- Mg3TaIr4 in P4/mmm: r²SCAN electrons per atom (filled shells, Ta 5d) 3.9, band centre from the Fermi level (filled shells, Ta 5d) -3.66 eV, electrons per atom (filled shells, Ir 5d) 8.3, band centre from the Fermi level (filled shells, Ir 5d) -2.77 eV
- Ca3Pd8Bi in R3m: r²SCAN interband ε2 (3 eV) 12, interband ε2 (5 eV) 6.0
- Sr2Ag3ZnIn4 in P-4m2: r²SCAN field gradient Vzz (Sr) 1.84 ×10²¹ V/m², field gradient's asymmetry (Sr) 0.18, quadrupole coupling size (Sr) 13.6 MHz, highest NQR line (Sr) 2.26 MHz, field gradient Vzz (Zn) -0.74 ×10²¹ V/m², field gradient's asymmetry (Zn) 0.00
- Er10Ru10C19 in Cm: r²SCAN elastic constant (C44) 109 GPa, elastic constant (C55) 110 GPa, elastic constant (C66) 94.5 GPa, elastic constant (C15) -0.6 GPa, elastic constant (C25) 0.3 GPa, elastic constant (C35) 0.1 GPa
- Tl3Sm2BiSe6 in C2/m: HSE06 (remark: 4f levels left out) calculated least direct gap 2.09 eV
- BiAlO3 in R3m: r²SCAN mean Bader charge (Bi) 1.95 e, mean Bader charge (Al) 2.60 e, mean Bader charge (O) -1.52 e
- Ta2SiH in I4/mcm: r²SCAN formation energy -0.5 eV/atom
- Y2Co17H3 in R-3m: r²SCAN volume 11 Å³/atom
- CoNi3 in I4/mmm: r²SCAN site moments (Co) 1.99 μB [experiment: CoNi3 (Fm-3m): ordered moment 1.9 μB (for Co, neutron diffraction)]
- Y4GeTe2S in P2/m: r2SCAN+rVV10 colour CIELAB (L*) 62, colour CIELAB (a*) 2, colour CIELAB (b*) 2, colour CIELAB (C*) 3
- Au5Al3 in P4/mmm: r²SCAN plasma frequency 6.61 eV, rms Fermi velocity 11.1 ×10⁵ m/s, resistivity times mean free path 13.4 ×10⁻¹⁶ Ω m², lowest plasma frequency 4.07 eV, highest plasma frequency 7.57 eV, resistivity times mean free path along best axis 10.5 ×10⁻¹⁶ Ω m²
- YZn2Ge in P4/mmm: r²SCAN mean Bader charge (Y) 1.53 e, mean Bader charge (Zn) -0.26 e, mean Bader charge (Ge) -1.00 e